Compound & Symmetry & Case & Method & Result \\
\hline
HfTiSi$_4$ & F222 & neutral C interstitial (C$_{i}$), 36-atom supercell & DFT (r2SCAN) & density of states N(E) averaged over approximately E$_F$ ± 0.4 eV 0.276 states/eV per atom \\
HfZrTi$_2$Nb$_2$N$_6$ & C2 & - & SCAN & density of states N(E) averaged over approximately E$_F$ ± 0.4 eV 0.373 states/eV per atom \\
TiTaAl$_4$ & Amm2 & Ge at the Al position (GeAl) (site 3 of 4), sublattice concentration 1/24 & RPBE & density of states N(E) averaged over approximately E$_F$ ± 0.4 eV 0.454 states/eV per atom \\
Co3Pt2Ni2 & I4/mmm & Ag substituting for Pt, 25% Ag & DFT-PBE & density of states N(E) averaged over approximately E$_F$ ± 0.4 eV 1.300 states/eV per atom; spin polarisation of the electronic states near the Fermi level -63.80 %; net magnetic moment of the simulation cell (spin only) 13.79 μ_B; maximum local spin moment 1.800 μ_B \\
HfPtSe$_2$Te$_2$ & P3m1 & neutral missing Hf atom (VHf), 24-atom supercell & r2SCAN+D3(BJ) & density of states N(E) averaged over approximately E$_F$ ± 0.4 eV 0.297 states/eV per atom \\
ThRu$_2$B$_2$ & Fddd & Fe at the Ru position (FeRu), x_Fe = 12.5% & DFT-PBEsol & density of states N(E) averaged over approximately E$_F$ ± 0.4 eV 0.388 states/eV per atom \\
Co$_3$Ag$_3$Sb$_2$ & P4mm & neutral missing Sb atom (VSb) (13-fold site), 32-atom supercell & DFT-PBEsol & density of states N(E) averaged over approximately E$_F$ ± 0.4 eV 0.941 states/eV per atom; spin polarisation of the electronic states near the Fermi level -49.76 %; net magnetic moment of the simulation cell (spin only) 15.87 μ_B; maximum local spin moment 1.639 μ_B \\
CrB-type CaSi & - & - & MS2 & density of states N(E) averaged over approximately E$_F$ ± 0.4 eV 0.359 states/eV per atom \\
Pd$_2$AuInSn & P3m1 & Cd at the Pd position (CdPd) (next to 3 Au, 2 In, 3 Pd and 3 Sn), sublattice concentration 1/12 & DFT-PBEsol & density of states N(E) averaged over approximately E$_F$ ± 0.4 eV 0.369 states/eV per atom \\
Pd$_2$InSb & P4/mmm & neutral Pd on the In site (PdIn), 32-atom supercell & DFT-PBE & density of states N(E) averaged over approximately E$_F$ ± 0.4 eV 0.411 states/eV per atom \\
ZrTiGe$_2$Si$_2$ & C2 & Al at the Si position (AlSi) (10-fold site), x_Al = 25% & DFT-PBEsol & density of states N(E) averaged over approximately E$_F$ ± 0.4 eV 0.438 states/eV per atom \\
CoNi$_3$Si$_8$ & Pm-3m & neutral Co self-interstitial (Co$_{i}$), 24-atom supercell & DFT-PBEsol & density of states N(E) averaged over approximately E$_F$ ± 0.4 eV 0.235 states/eV per atom \\